DFT results

With r²SCAN+rVV10, we obtain for 1L-SnSe2 on polar 1L-CuBiP2Se6 (√3×√3 on 1×1 cells, rotated by 30°, the polar layer strained to fit) (remark: not checked against measurements) a biaxial strain of the CuBiP2Se6 layer of 0.78 %, a magnitude of the electrostatic potential step across a lone CuBiP2Se6 layer on this lattice of 0.280 V and a biaxial strain of the SnSe2 layer of 0.00 %.